DFT results

When SrNiHgGa$_{2}$ (P4/mmm) is calculated with SevenNet-0 (machine-learned potential), the min. optical phonon freq. at Γ (imag. as negative) is -78.86 cm^-1.

We ran MACE-MPA-0 (machine-learned potential) on TiIrGe (P$\bar{6}$2m) and found that its min. optical phonon freq. at Γ (imag. as negative) is 27.20 cm^-1.

When ordered Pt$_{3}$In$_{0.5}$Al$_{0.5}$ (P4/mmm) is calculated with DFT (PBEsol), the min. optical phonon freq. at Γ (imag. as negative) is 73.56 cm^-1.

When Cs3TaSe3Te (Cmc21) is calculated with PET-OMat-S (machine-learned potential), the min. optical phonon freq. at Γ (imag. as negative) is 19.30 cm^-1.

When LiCr2IO6 (R3) is calculated with PET-OMat-S (machine-learned potential), the min. optical phonon freq. at Γ (imag. as negative) is 147.9 cm^-1.

When C$_{14}$H$_{22}$Cl$_{2}$Cu$_{2}$N$_{4}$O$_{2}$ (P$\bar{1}$) is calculated with rVV10, the min. optical phonon freq. at Γ (imag. as negative) is 41.64 cm^-1.

When Pd2Ni (P-3m1) is calculated with DFT (PBEsol), the min. optical phonon freq. at Γ (imag. as negative) is 87.07 cm^-1, the 589 nm reflectivity is 71.69 %, the n(589 nm) is 2.067, the extinction coefficient at 589 nm is 4.450, the n(193 nm) is 0.914 and the extinction coefficient at 193 nm is 1.629.

When P$_{2}$O$_{2}$Te (I4/mmm) is calculated with DFT (r2SCAN), the min. optical phonon freq. at Γ (imag. as negative) is -440.0 cm^-1.